At the RPBE level, Al diffusion along the (11-22)[1-100] symmetric tilt grain boundary in hcp Ru (remark: the same calculation in r2SCAN missed its lab check) shows an activation energy including any defect formation (along [1-100]) of 3.83 eV, an activation energy including any defect formation (along [11-2-3]) of 3.35 eV, an activation energy in the easiest direction minus the bulk's of -1.08 eV and an activation energy in the easiest direction minus the bulk's, plus the segregation energy of -1.38 eV.